formula, space group, system, method, remark, result
sapphire (aluminium oxide), -, "pair made of an oxygen vacancy defect and a lanthanum-on-aluminum substitution, net spin moment: 0 μB for charge +2, 1 μB for charge +1, metastable defect configuration for charge +1", DD-r2SCAN, such values missed their lab check, 0 K emission peak width (FWHM) for capture of a CBM electron by the +2 charge state 0.73 eV; PL band width W(0 K) for hole capture by the +1 state 0.75 eV
clean GaAs(111)B-2×2, -, "reaction Ga(C2H5)3(g) → Ga(C2H5)2* + C2H5* (dissociative adsorption) at two atoms of one trimer (bare As and bare As), 1.66 nm² cell", transition-state theory on rev-vdW-DF2//r2SCAN+rVV10, r2SCAN+rVV10 missed its lab check on barriers, "log10 of the surface reaction rate constant in s⁻¹, starting from the adsorbed state, at 400 °C 3.4; log10 of the surface reaction rate constant in s⁻¹, starting from the adsorbed state, at 550 °C 5.1; log10 of the surface reaction rate constant in s⁻¹, starting from the adsorbed state, at 700 °C 6.2"
amorphous In-Ga oxide (In:Ga = 1:2), -, "O atom (bonded to 3 Ga; to 1 In and 2 Ga without the defect; 2.97 Å from the defect) at an O vacancy holding one H (charge +1; as H on metal; the missing O was bonded to 3 Ga; nearest metals Ga at 1.7 Å, Ga at 1.9 Å, Ga at 2.2 Å, In at 3.2 Å and Ga at 3.7 Å)", r²SCAN, such values missed their lab check; a learned potential made the glass; includes a lasting rearrangement of the glass, nuclear quadrupole coupling constant C_Q of ¹⁷O 4.58 MHz; asymmetry parameter of the nuclear quadrupole interaction 0.73
interstitial H near the interfaces of ZrO2 on an interfacial SiO2 layer on Si(001), -, "1.6 Å into the amorphous ZrO2 from interface 3, the second interface of SiO2 with ZrO2, bonded to 1 O at charge +1, bonded to 2 Zr at charge -1, Fermi level at the VBM of Si, against H2 molecules", HSE, one site in one model; not checked against measurements, formation energy for a defect charge of +1 -0.01 eV
gallium(III) nitride, -, "pair made of an indium-on-gallium substitution and a calcium-on-gallium substitution, charge 0, spin 1/2, about C1 symmetry, nucleus: In with 4 N at 2.07 to 2.12 Å, part of the defect, 4.89 Å from the atom with the most spin", DD-PBE0 on HSE06 geometries, -, NQCC of ¹¹⁵In -92.0 MHz; spin-up minus spin-down electron count in the atom's Voronoi cell 0.000 electrons
a Si vacancy with added H near the interface of Si3N4 on Si(001), -, 3.8 Å into the Si from interface 1, r²SCAN, one site in one model; the defect moves or rebonds away from this site; includes a wider rearrangement of the stack; a broken-symmetry spin state; not checked against measurements, "E_b vs. free H atom (E_F = E_C of Si, positive if bound) 2.37 eV"
ZrSiO4, I41/amd, "Al on Si's site, charge 0, spin 1/2, about Cs symmetry, nucleus: Si with 4 O at 1.62 to 1.63 Å, 3.55 Å from the atom with the most spin, mean of 2 alike", PBEsol on HSE06 geometries, "a lower, rearranged state exists", spin-up minus spin-down electron count in the atom's Voronoi cell 0.000 electrons
"indium zinc oxide (amorphous, 1 In per 5 Zn)", -, "O atom (bonded to 2 In and 2 Zn at 1.96 to 2.23 Å), quenched structure 5, no defects", LAK on r2SCAN geometries, such values missed their lab check; a learned potential made the glass, nuclear quadrupole coupling constant C_Q of ¹⁷O 3.93 MHz
baddeleyite-type hafnium dioxide, -, "pair made of a tungsten-on-hafnium substitution and a lanthanum-on-hafnium substitution, charge 0, spin 1/2, about C1 symmetry, nucleus: W with 7 O at 1.92 to 2.23 Å, part of the defect and with the most spin", HSE, "transition-metal guests' couplings missed their lab check; much of the isotropic part may be the PAW potential's error; the PAW potential made test molecules' isotropic parts too large; the orbital term is left out, and may be large; the isotropic part lacks core polarization; in a test radical the isotropic part was over 25% off the all-electron value", isotropic component of the ¹⁸³W hyperfine interaction -177 MHz
cobalt monoaluminide, Pm-3m, "migration of the helium interstitial, p(He) = 1 bar, dilute-solution approximation, compound formation neglected", PBEsol + harmonic transition-state theory on rescaled r2SCAN geometries and vibrations, "not checked against measurements; run without spin, though r2SCAN would give the crystal moments; the barrier differs much at the rougher settings that chose the path", "log10 P (permeability in atoms/m/s, T = 100 °C) -60.6; log10 P (permeability in atoms/m/s, T = 400 °C) -26.0; log10 P (permeability in atoms/m/s, T = 800 °C) -10.0"
amorphous SiO2 surface at a coverage of 4.1 OH per nm², -, "Hf atom (in C12H28HfO4; bonded to 4 O, and to O of the surface) of reacted Hf(OiPr)4 (split into C9H21HfO3 (on O) and C3H7O (on Si)), θ = 0.34 nm⁻²", HSE06 ΔSCF on r2SCAN+rVV10 geometries, "its lab check passed, but had no case like this; one small patch, and a learned potential made the glass; the surface is metastable, as it has a lower form; its calibration, in a metal, may not carry over; other products may be lower; less sure for a transition metal in a compound", "Hf 4f7/2 core-level binding energy (CLBE, from the surface's pre-adsorption vacuum level, aligned to one measured peak) 21.31 eV"
iridium dioxide, P4_2/mnm, "migration of the phosphorus interstitial, at the highest-energy transition state for diffusion along [001], P coordinated by 4 O and 4 Ir", r²SCAN, "rough, from a coarse k-mesh", defect relaxation volume 9.3 Å^3
reaction RuCp2* → Ru(cyclo[CCHCHCHCH])(Cp)* + H* on Ru(10-15) precovered with 8.9 O per nm², -, supercell area of 1.69 nm², harmonic transition-state theory on RPBE//rev-vdW-DF2, "the layer rearranges into a higher form than its reference, and a lower one may exist; an adsorbate's ring lies on the surface, and has nearly left its metal; the layer has a lower arrangement that the search missed; the search may have missed a lower arrangement of the layer; may be too fast, as any rise to the separated fragments isn't counted; the reactant is unbound in this method, so this means little", log10 of the rate constant of the forward reaction in s⁻¹ at 200 °C 5.7; log10 of the rate constant of the forward reaction in s⁻¹ at 300 °C 7.2; log10 of the rate constant of the forward reaction in s⁻¹ at 400 °C 8.3
an O vacancy near the interface of amorphous Hf0.5Zr0.5O2 on amorphous SiO2, -, "0.3 Å into the amorphous Hf0.5Zr0.5O2 from interface 1, total charge 0, reaction: the O vacancy + H2 → 2 H on its cations", RPBE, one path at one site in one model; the H2 is bound to the site; not checked against measurements, E_TS relative to neutral site + H2(g) 1.01 eV; relative energy of the final state (zero: separated neutral site and H2 gas molecule) -0.09 eV
ruthenium monoaluminide, Pm-3m, pair made of a ruthenium vacancy defect and a carbon interstitial, PBEsol + defect scattering theory, not checked against measurements, "residual resistivity increase per at.% of defects, dilute limit 9.46 μΩ cm per at.%"
short-circuited TiN(111)/Al0.67Sc0.33N(0001)/TiN(111) capacitor with a wurtzite film and Ti-terminated electrodes, -, "8 cation planes thick, ordered alloy with zigzag chains of the rarer cation, rock-salt TiN strained to fit the film, abrupt single-domain model, with Sc in place of all the outermost cations at its top interface, polarized away from the top interface", r2SCAN+rVV10, "the same calculation in HSE06 missed its lab check; the electrode is strained by up to 5.6%; carriers spilled into the film in r2SCAN+rVV10, so barriers and fields reflect a pinned band edge, not the interface", electron injection barrier at the electrode from which the polarization points away -0.64 eV; Φ_n (P pointing toward the interface) 1.87 eV; hole Schottky barrier height with polarization pointing away from the interface 4.19 eV; hole barrier Φ_h at the interface with positive bound polarization charge 1.68 eV
CaF2, Fm-3m, "Y on Ca's site, net spin 0 μB at charge +1 and 1 μB at charge 0", HISS + one-dimensional multiphonon theory with HSE06 coupling, "one charge is never the lowest (negative U); from an extrapolated curve; other routes probably dominate; such values missed their lab check badly, and real capture can be far faster", "σ_n (direct multiphonon, 300 K, q = +1) 7.6e-15 cm²"
"N,H-codoped polar orthorhombic ZrO2 (Pca2_1) with N on 3.12% and H on 3.12% of the anion sites", -, "polarization flipped uniformly in a stress-free Zr32O60N2H2 cell, Pbcm route with oxygen moving to the other side of the cation planes", r2SCAN+rVV10, not checked against measurements, "ferroelectric switching barrier 135.4 meV per formula unit; ΔE(reversed − initial), same dopant site occupancy 12.9 meV per formula unit; half of the polarisation reversal 2P_s along the c-axis 65.8 μC cm⁻²"
4H-SiC, P63mc, "S on C's site next to Si on C's site, 4H polytype, charge 0, C1 symmetry, local vibrational mode: the highest of 3, in a phonon gap", PBEsol at r2SCAN's lattice, "its lab check passed, but had no case like this", harmonic vibrational frequency 666 cm⁻¹
pristine (110) surface of rutile SnO2, -, "ordered monolayer of the carboxylic acid C12H25NO2 (R-COOH → RCOO* + H*, R = 11-aminoundecyl, H* on a surface anion), Γ = 2.33 molecules nm⁻², 1/cell", rev-vdW-DF2, sensitive to the slab's thickness, tail gauche bond count 0 per cell; avg. no. of bonds to substrate 2 per molecule; mean bonding distance between oxygen in the molecule and tin in the surface 2.17 Å
amorphous indium gallium zinc oxide with an atomic ratio of In:Ga:Zn = 2:3:1, -, "Zn atom (bonded to 4 O at 1.89 to 2.02 Å) (the higher in coupling of 2 such), quenched structure 6, no defects", r2SCAN with semicore states, such values missed their lab check; a learned potential made the glass, ⁶⁷Zn C_Q 21.1 MHz
reaction Ni(tmeda)Cl* + Al(CH3)3Cl* → Ni(tmeda)(CH3)Cl* + Al(CH3)2Cl* on Al/Ni-terminated NiAl(110), -, tmeda: tetramethylethylenediamine, harmonic transition-state theory on optB88-vdW//rev-vdW-DF2, "the same calculation in rev-vdW-DF2 missed its lab check on barriers; a lower minimum lies just before the saddle; only an estimate, as no saddle converged; further bonds break past the saddle", log10 of the forward reaction rate per site in s⁻¹ at unit coverages and 200 °C 2.7; log10 of the forward reaction rate per site in s⁻¹ at unit coverages and 300 °C 4.4; log10 of the forward reaction rate per site in s⁻¹ at unit coverages and 400 °C 5.6
the reaction Si2H6* → 2 SiH3* on Ni-terminated δ-Ni2Si(100) (axes b < a < c) precovered with 2.9 PF3 per nm², -, 1.05 nm² cell, optB88-vdW//rev-vdW-DF2, "not checked against measurements; the layer rearranges into a higher form than its reference, and a lower one may exist; it may split as it lands", reaction energy for separately adsorbed reactants and products -0.45 eV
"HF/H3O⁺ cleavage of the Si-O bond in Si(C6H5)(OH)2-OSiH3, a cluster model of a low-k film or silane monolayer, in aqueous solution", -, "with 3 extra water molecules treated explicitly, 1 mol L⁻¹ preassembled etchant, via an associative pathway", r2SCAN-D4/SMD//B3LYP-D4, this method missed its lab check; the change with temperature is unreliable, log10(k_Eyring/s⁻¹) per bond at 80 °C with 1 mol/L pre-associated etchant 3.9
molybdenite (molybdenum(IV) sulfide), P6_3/mmc, "pair made of a rhenium-on-molybdenum substitution and a carbon-on-sulfur substitution, 2H, expt. lattice constants, q = +1, Cs defect symmetry", RPBE, -, length of the defect's C-Re bond 2.011 Å
gas-phase dissociative electron attachment e⁻ + Zr(OMe)3(OSiMe3) → Zr(OMe)2(OSiMe3) + OCH3⁻, -, -, B2GP-PLYP-D3(BJ)//ωB97X-D3(BJ), not checked against measurements, thermochemical threshold at 0 K 3.46 eV
Si(110) with adsorbed H covering the rest of the surface, -, "band of the Si-H stretch of SiH bonded to three Si (2 modes per cell) at the reacting site after the step SnH4(g) → SnH3* + H* (at two bonded surface atoms (bare Si and bare Si)), 1.3 nm² surface cell", rev-vdW-DF2, the product may have lower forms, bond length averaged over the stretching bonds 1.506 Å
interstitial H in amorphous In-Ga-Sn oxide (In:Ga:Sn = 4:1:1), -, -, HSE, "a learned potential made the glass; not checked against measurements; leaves out levels buried in the valence band; some of its traps are shallow in r2SCAN, and may ionise in a larger cell", "site-to-site scatter (1σ) of the occupied KS defect level, charge state -1, hydroxyl and two trapped electrons 0.49 eV"
Si (Fd-3m) with Zn on 3.12% of the Si sites (1.5×10²¹ cm⁻³), -, "periodic array of neutral dopants, at the undoped r2SCAN lattice, no spin-orbit coupling", TASK on r2SCAN geometries, not checked against measurements, energy of the lowest VBM-derived level in the doped crystal relative to the undoped VBM -0.799 eV; SW of the lowest VBM sublevel 19 %; doping-induced shift of the second-lowest sublevel of the split valence band edge 0.489 eV; spectral weight w of the second-lowest-lying state split from the VB edge 78 %
reaction Ir(hfac)(CO)2(g) + 9/2 H2(g) + 3/2 O2(g) → Ir(s) + CF3CHO(g) + CO2(g) + 3 CO(g) + CH4(g) + H2O(g) + 3 HF(g), -, hfac: hexafluoroacetylacetonate, r2SCAN+rVV10//rev-vdW-DF2, "this method missed its lab check, putting depositions too far uphill", "reaction energy from total electronic energies -6.26 eV; free energy change of the reaction at 200 °C, 1 bar of each gas -8.57 eV; free energy change of the reaction at 300 °C, 1 bar of each gas -9.14 eV; free energy change of the reaction at 400 °C, 1 bar of each gas -9.69 eV"
gas-phase protolysis Ta(N(CH3)2)5 + N2H4 → Ta(N(CH3)2)4(NH2NH) + HN(CH3)2, -, -, transition-state theory with Eckart tunneling on PBE0-D3(BJ)//ωB97X-D3(BJ), the same calculation in ωB97M-V missed its lab check on rates, log10 k_HPL at 100 °C (k in cm³/molecule/s) -18.5; log10 k_HPL at 200 °C (k in cm³/molecule/s) -17.9; log10 k_HPL at 300 °C (k in cm³/molecule/s) -17.4; log10 k_HPL at 400 °C (k in cm³/molecule/s) -17.1
anatase TiO2 with 1 Nd for Ti and 1 F for O in 16 formula units, -, "lowest arrangement found, stress-free, space group P1, the ideal anatase cell's axes a ≤ b", DFT-LDA, not checked against measurements, lattice parameter a 3.744 Å; lattice constant b 3.758 Å; unit-cell dimension c 9.817 Å; V per formula unit 34.52 Å^3; max. cell-angle deviation from 90° 0.3 deg